DFT results

HfO2 in the orthorhombic Pbcn structure with 6.25% Mg and 12.5% Ta substitution on the cation sublattice, relaxed lattice parameters and positions (zero stress), one Hf26Ta4Mg2O64 SQS, no configurational averaging by r2SCAN+rVV10 => average QTAIM atomic charge of Ta 3.05 e, average QTAIM atomic charge of Hf 2.73 e, average QTAIM atomic charge of Mg 1.77 e, average QTAIM atomic charge of O -1.36 e